## fragmentation of adsorbed SiCl3CH3 into CH3 and SiCl3 adspecies on Si-terminated TaSi2(10-12)
rev-vdW-DF2 results
remark: not checked against measurements
reaction energy with each species adsorbed separately: -0.46 eV

## Al(CH3CH(CH2)CH3)(CH2CHCH2)* → Al(CH2CHCH2)* + CH3CH(CH2)CH3* over the Al/Ni-terminated NiAl (110) surface
rev-vdW-DF2 results
remark: this method puts whole depositions too far uphill
reaction energy with each species adsorbed separately: 0.57 eV